Computed values

Q: What does SevenNet-0+D3(BJ) (machine-learned potential) give for trigonal ordered MoS₀.₅Se₁.₅ [P3m1] ((0001)-plane biaxial strain: +0.75%)?
A: The energy relative to the unstrained cell is 1.460 meV/atom and the mean in-plane stress, positive in tension is 1.607 GPa.

Task: estimate the MACE-MPA-0 (machine-learned potential) result for tetragonal LiGdOS [P4/nmm] ((001)-plane biaxial strain: -1%).
Answer: energy relative to the unstrained cell 1.869 meV/atom and mean in-plane stress, positive in tension -1.859 GPa